First-principles data

At the r2SCAN level, C_Al–C_Al in α-Al2O3 shows a binding energy Eb (positive = bound) for (C_Al-C_Al) (q = +4) formed from C_Al (q = +2) + C_Al (q = +2) of 0.52 eV, a binding energy Eb (positive = bound) for (C_Al-C_Al) (q = +3) formed from C_Al (q = +1) + C_Al (q = +2) of 1.12 eV, a binding energy Eb (positive = bound) for (C_Al-C_Al) (q = +2) formed from C_Al (q = +1) + C_Al (q = +1) of 1.45 eV and a binding energy Eb (positive = bound) for (C_Al-C_Al) (q = -2) formed from C_Al (q = -1) + C_Al (q = -1) of 4.51 eV.